Computed values

1. pristine Cu(111), TaCl5 adsorbed on a full inhibitor layer of butanethiol (bound by BuSH → C4H9S* + ½ H2; 6.1 per nm²), less one molecule per cell,, slab cell with a surface area of 1.48 nm²: r²SCAN+rVV10 shortest distance from the molecule's Cl to an inhibitor's H 2.80 Å, height of the precursor's Ta above the undisturbed layer's top heavy atom 1.6 Å, net Bader charge of the adsorbed molecule -0.31 e